DFT results

Compound & System & Functional & Result \\
\hline
the transition state in the aqueous oxidation of the Si-Si bond of SiH3-SiH3 (a cluster model of silicon) by H2O2 & no further explicit waters, etchant at 1 mol/L, one-step oxidation; at this point: 2 Si-O bonds form, Si-Si breaks and O-O breaks & ωB97M-V/SMD//B3LYP-D4 & Si-Si Wiberg bond order (bond to the leaving group) 0.94; intrinsic atomic orbital charge on the central Si 0.49 e; intrinsic atomic orbital charge on the leaving Si 0.36 e; Si-O Wiberg bond order (forming bond) 0.25 \\
third transition state in the aqueous oxidation of the Si-Si bond of SiF3-SiF3 (a cluster model of silicon) by H2O2 & 3 further explicit waters, etchant at 1 mol/L, multistep oxidation; at this point: H transfer & ωB97M-V/SMD//B3LYP-D4 & Si-Si Wiberg bond order (bond to the leaving group) 0.80; intrinsic atomic orbital charge on the central Si 1.64 e; intrinsic atomic orbital charge on the leaving Si 1.55 e \\